Simulation summary

a Ge dangling bond (backed by two Ge and one Si) near the interface of SiO2 on relaxed Si0.25Ge0.75(001), 0.5 Å into the Si0.25Ge0.75 from interface 2, total charge 0, reaction: Ge• + H2O → Ge-OH + H
functional: r²SCAN
remark: one path at one site in one model; the released atom ends up bonded, not free; an end point may not be fully relaxed; the path dips below its end; not checked against measurements
final-state energy relative to the isolated neutral dangling bond and gas-phase H₂O: 1.28 eV

threefold-coordinated Si with two C and one O neighbours near the SiO₂/3C-SiC(001) interface, 0.8 Å into the 3C-SiC from interface 1, total charge 0, reaction: Si• + H2O → Si-OH + H
functional: r²SCAN+rVV10
remark: one path at one site in one model; the bonds that change differ from those named; the products have a lower arrangement; not checked against measurements
final-state energy relative to the isolated neutral dangling bond and gas-phase H₂O: 1.14 eV